DFT results

At the r2SCANh level, hexagonal Ba3BiP in #187 shows a magnetization M of 0.00 μ_B/atom.

At the DFT (r2SCAN) level, Sc2Cu2In in P4/mbm shows a magnetization M of 0.00 μ_B/atom.

At the DFT (r2SCAN) level, cubic Hg3Pb in #221 shows a magnetization M of 0.00 μ_B/atom.

At the r2SCAN+rVV10 level, rhombohedral Dy2MgO2Cl4 in #166 (remark: 4f moments left out) shows a magnetization M of 0.00 μ_B/atom.

At the r2SCAN+rVV10 level, cubic perovskite CsHgCl3 shows a magnetization M of 0.00 μ_B/atom.

At the DFT (r2SCAN) level, triclinic La5LuF18 in #1 shows a magnetization M of 0.00 μ_B/atom.

At the DFT-PBEsol level, Nb2ReAu2 in I4/mmm shows a magnetization M of 0.00 μ_B/atom.

At the DFT (r2SCAN) level, tetragonal TiCu4 in #87 shows a magnetization M of 0.00 μ_B/atom.

At the r2SCAN+rVV10 level, LiAgAs2Te4 in C2/m shows a magnetization M of 0.00 μ_B/atom.

At the r2SCAN+rVV10 level, hexagonal Li2IrPt in #187 shows a magnetization M of 0.00 μ_B/atom.

According to rev-vdW-DF2, orthorhombic PbBrCl in #62 has a magnetization M of 0.00 μ_B/atom.

According to DFT (r2SCAN), Nb6SnSb in Pm-3 has a magnetization M of 0.00 μ_B/atom.